First-principles data

- rutile SnO2 (P4_2/mnm), Ag hopping between interstitial positions, path: the lowest for long-range travel along one line, charge +1: PBEsol (remark: not checked against measurements) E_m 0.09 eV, activation volume for migration (positive when the barrier increases with pressure) 1.6 Å^3, strain derivative of the migration barrier for biaxial strain in the (001) plane (tensile positive) -29 meV/%, lowest (signed) strain coefficient of the migration energy among orientations, under uniaxial tension along [100] -11 meV/%, largest (most positive) strain coefficient of the migration energy among orientations, under uniaxial tension along [100] -1 meV/%